DFT (PBEsol) predicts that silver sesquioxide [Fdd2] has an elastic Debye temperature of 328.0 K.
r2SCAN+rVV10 gives VZrSe2Te2 [P2/m] a volume of 25.7 Å³ per atom.